DFT results

2×1 reconstructed Si0.5Ge0.5(100) surface, each dimer atom bearing one H, with Cl substituted for H at a density of 6.5 per square nanometre, recoil ejection of SiCl from the surface, T = 0 K, supercell area 1.22 nm², one trajectory following a 7.543 eV outward normal recoil of the whole SiCl species, with its Si atom 2.03 Å deeper than the topmost atom and 3 Si–Ge bonds to the surface
functional: r2SCAN molecular dynamics
force pulling the SiCl back (at 129.03 fs): 0.51 eV/Å
force pulling the SiCl back (at 159.54 fs): 0.38 eV/Å
force pulling the SiCl back (at 194.42 fs): 0.18 eV/Å